First-principles data

According to HSE06 on r2SCAN geometries, the recoil ejection of F from the surface of HF-treated Si(111) (starting termination of one H per top Si, uptake of 1.7 HF per nm²) (F atom 0.10 Å below the topmost atom, with 1 F-Si bond to the surface, recoil along the outward surface normal, 1.15 nm² cell, 0 K) (remark: the same calculation in r2SCAN missed its lab check on differences between elements' cohesive energies) has an energy cost of removing a neutral fluorine atom with all atomic positions fixed of 6.44 eV.